{"compound": "Rh", "space_group": "Fm-3m", "system": "cleavage through a sheet of Hf on Rh sites in the (111) plane, 4.0 Hf per nm² or 1 per 4 primitive cells of the plane, neutral cell, cut between atomic planes 2.19 Å apart", "method": "RPBE on rescaled r2SCAN geometries", "remark": "not checked against measurements; may be of another magnetic state", "relaxed work of separation (both faces together) [J/m²]": 3.74}
{"compound": "Ti2N", "space_group": "P42/mnm", "system": "cleavage on the (101) plane, anti-rutile-type structure, cut between atomic planes 1.05 Å apart, with Ti outermost on both sides", "method": "r2SCAN+rVV10 on r2SCAN geometries", "remark": "not checked against measurements; r2SCAN probably overstates the clean faces' magnetism", "relaxed work of separation (both faces together, in the 1×1 cell) [J/m²]": 5.61, "rigid work of separation (both faces together, unrelaxed) [J/m²]": 5.97, "peak traction (in rigid separation, estimated at r2SCAN's peak opening) [GPa]": 39.8}
{"compound": "Ir", "space_group": "Fm-3m", "system": "cleavage on the (110) plane, with a stepped cut in a cell of 2.72 × 7.69 Å", "method": "RPBE on rescaled r2SCAN geometries", "remark": "not checked against measurements; may be of another magnetic state", "relaxed work of separation (both faces together, for the lowest structure found in r2SCAN) [J/m²]": 5.16}